AgLa2Zn3Al4 [P-4m2] | DFT-PBEsol | electron-phonon resistivity at 300 K 19.1 μΩ cm
TaV2SiC4 [P3m1], +2% biaxial strain in the (10-10) plane | PET-OMat-S (machine-learned potential) (remark: without LO-TO splitting) | ω_max(Γ) 705 1/cm
V2Si [I4/mcm] | HSE03 | atomic volume 13.0 Å³ per atom
Ag2TeI4 [I4/m], -1.6% biaxial strain in the (100) plane | DFT-HSE06 | lattice parameter c 7.742 angstrom | volumetric mass density 5.237 g/cm³ | mean distance to the closest neighbouring atom 2.885 angstrom | minimum distance from Ag to its nearest neighbors 2.871 angstrom | distance from Ag to its farthest first-shell neighbor 2.872 angstrom | perpendicular strain ε_⊥ along the (100) normal 0.134 %
LaLuCu2O2Te2 [P4mm] | DFT-PBEsol (remark: without LO-TO splitting) | ω_max(Γ) 454 1/cm
TiNbZn2 [P4/mmm] | PET-MAD-S 1.6 (machine-learned potential) | atomic volume 15.4 Å³ per atom
TiSTe [P-6m2], at 3 GPa | DFT-r2SCAN | D(E) averaged from about 0.2 eV below to about 0.2 eV above E_F 0.667 states/eV per atom | electron spin polarization in an energy window around E_F 29.50 % | maximum atom-resolved spin moment 0.166 μ_B
SnTiS2Se2 [P3m1], at 2 GPa | r²SCAN+rVV10 (remark: without LO-TO splitting) | ω_max(Γ) 359 1/cm